Computed values

H-terminated Si(100)-(2×1) (one H per dimer atom), etch step (*Si)2(*SiH)Si(OCH3) + HF(g) → (*Si)2SiF(OCH3) + *SiH2 (HF breaking the Si-Si dimer bond), simulation box with 1.18 nm² in-plane area | r²SCAN+rVV10 (remark: this method missed its lab check on barriers) | reaction barrier measured from the adsorbed initial state 1.62 eV | E(TS) − E(separated reactants) 1.12 eV | ΔE‡_rev 2.64 eV